formula	space group	case	functional	remark	result
MnFe2Co9	P4/mmm	-	r²SCAN	-	density of states within about 0.4 eV of the Fermi level 0.712 states/eV per atom; spin polarisation near the Fermi level -62.72 %; largest spin moment on one atom 3.627 μB
Ni2Ge	P6_3/mmc	Al substituting for Ni (Al_Ni) (14-fold site), 8.33% Al	r²SCAN	-	density of states within about 0.4 eV of the Fermi level 0.446 states/eV per atom
CsNa3La2Ru2O12	P-4m2	-	GGA-PBEsol	-	density of states within about 0.4 eV of the Fermi level 0.454 states/eV per atom
Cr4SnSe8	R-3m	neutral Se vacancy (V_Se) (site 1 of 2), 26-atom cell	r²SCAN	-	density of states within about 0.4 eV of the Fermi level 0.286 states/eV per atom; spin polarisation near the Fermi level 69.87 %; net spin moment of the cell 22.3 μB; largest spin moment on one atom 3.124 μB
CaRhCu4	F-43m	Ni substituting for Cu (Ni_Cu), 1 in 16	HSE	-	density of states within about 0.4 eV of the Fermi level 0.307 states/eV per atom
RhIn5	I4/mcm	Mg substituting for In (10-fold site), 1 in 20	HSE	-	density of states within about 0.4 eV of the Fermi level 0.376 states/eV per atom
EuFe4Al8	I4/mmm	neutral Al vacancy (V_Al) (10-fold site), 26-atom cell	HISS	-	density of states within about 0.4 eV of the Fermi level 0.250 states/eV per atom; spin polarisation near the Fermi level -12.27 %; net spin moment of the cell 34.81 μB; largest spin moment on one atom 6.894 μB
Mg4Ag3Ga	P4/mmm	Cd substituting for Ag (Cd_Ag) (site 2 of 2), 1 in 12	GGA-PBEsol	doubtful	density of states within about 0.4 eV of the Fermi level 0.278 states/eV per atom
ZrNi2Si2	I4/mmm	Fe substituting for Ni (Fe_Ni), 1 in 10	BLYP	-	density of states within about 0.4 eV of the Fermi level 0.603 states/eV per atom
Ta3CrAl2C2	P3m1	neutral Ta-on-Cr antisite defect (Ta_Cr), 32-atom cell	r²SCAN	-	density of states within about 0.4 eV of the Fermi level 0.404 states/eV per atom
Y2IrNi	P4/mmm	neutral Ir-on-Y antisite defect (Ir_Y), 32-atom cell	DFT-LDA	-	density of states within about 0.4 eV of the Fermi level 0.679 states/eV per atom
MoCo3Si4	R3	neutral Mo-on-Si antisite defect (Mo_Si) (next to 6 Co, 1 Mo and 6 Si), 32-atom cell	SG4	-	density of states within about 0.4 eV of the Fermi level 0.761 states/eV per atom